Computed values

formula	space group	functional	remark	mixing energy relative to CdV2O6 and CdTa2O6 in the C2/m structure [meV per atom]
CdTaVO6	Cm	PBE0	doubtful: it includes the strain energy of another functional's geometry	15.27